[r2SCAN on r2SCAN+rVV10 geometries] bare Cu(111), surface Cu atom (bonded to 9 Cu, and to Si of the adsorbate; level with the adsorbate-free surface's top heavy atom; Cu-Cu 2.49 to 2.60 Å, Cu-adsorbate Si 2.27 Å) beside reacted SiH3Cl (split into ClH2Si (on Cu) and H (on Cu)), coverage 1.14 per nm² (remark: other products may be lower): Bader charge of Cu (ground state) = -0.16 e, Bader charge of Cu (with the core hole, counting its charge) = 0.37 e